First-principles data

formula; space group; system; functional; remark; result
2H-tungsten diselenide; No. 194; pair made of a selenium-site vacancy and a hydrogen interstitial; hybrid DFT (HSE06); -; "binding energy of the complex for EF at the VBM (> 0 is attractive) 1.02 eV; binding energy of the complex for EF at midgap (> 0 is attractive) 1.34 eV; binding energy of the complex for EF at the CBM (> 0 is attractive) 1.91 eV; binding energy of the complex for neutral pair from neutral constituents (> 0 is attractive) 1.79 eV"
K4SrU3O12(100); No. 229; outermost layer a half-occupied layer of K4O2, subsurface O, from the bulk band edges; DFT (r2SCAN); -; CBM depth below vacuum 1.88 eV
wurtzite-derived Mg2SbN3; -; antimony interstitial, atomic chemical potentials pinned by the products of host decomposition; r²SCAN with HSE06 band edges; further charges may be stable; formation energy (EF = Eg/2) 4.81 eV
Al2Si2O7; C2/c; Mg on Al's site; r²SCAN with HSE06 band edges; further charges may be stable; "zero-phonon line (ZPL) for electron capture at q = 0 4.89 eV; reorganisation energy λ for electron capture by a centre of charge 0 1.40 eV; mean phonon energy of the q → q − 1 electron-capture transition with q = 0 87 meV; lower-bound estimate of the Huang–Rhys parameter S for electron trapping in charge state 0 16.1; classical NMP barrier (e⁻ capture, initial charge state 0) 2.17 eV; PL peak position for radiative electron capture by the 0 charge state 3.49 eV"